First-principles data

Task: estimate the GLLB-SC result for CuSi₂N₃(110) surface [Cmc2₁] (9.5 Å thick layer).
Answer: computed E_g 4.28 eV

Q: What does DFT (PBEsol) give for ordered InP₀.₄As₀.₆ [Cm]?
A: The a is 7.358 Å, the unit cell dimension b is 4.248 Å and the c is 17.50 Å.

Task: estimate the HSE06@PBE result for ordered Sn₀.₅Ge₀.₅O₂(001) surface [P2₁/c] (7.4 Å thick layer).
Answer: electron affinity 6.36 eV

Task: estimate the revPBE+D3(BJ) result for CuGaPCl(112̄0) surface [R3m] (3.9 Å thick layer).
Answer: electron affinity 2.96 eV

Task: estimate the DFT (PBE) result for SrSbBr(100) surface [Fdd2] (6.2 Å thick layer) (remark: doubtful: the cells may differ in a second way, such as a distortion that only some of them made, so their differences needn't come from the stated change).
Answer: electron affinity 3.71 eV

Task: estimate the r2SCAN meta-GGA result for ordered Sn₀.₇₅Si₀.₂₅O₂ [Immm].
Answer: directionally averaged hole effective mass (harmonic mean) 1.412 m_0

Task: estimate the HSE06@PBE result for a (110) film of HfSnS₄ (~8 Å slab cut parallel to the {100} planes of the cubic parent structure).
Answer: computed minimum direct energy gap 1.810 eV

Task: estimate the PET-OMat-S (machine-learned potential) result for Ti substituting for La in La2O2Se [P-3m1] (1 in 12).
Answer: substitutional energy 3.19 eV